{"formula": "ScC3Bi4", "sg": "P4/mmm, tetragonal", "xc": "r²SCAN+rVV10", "energy of formation [eV/atom]": 0.58}